Simulation summary

With r²SCAN, calibrated, we obtain for tetragonal YFe2Ge2 (I4/mmm) (element: Fe) a δ_IS(⁵⁷Fe) of 0.37 mm/s.